DFT results

compound; space group; theory; V/N [Å³ per atom]
KI5O13; C2; r2SCAN+rVV10; 15.6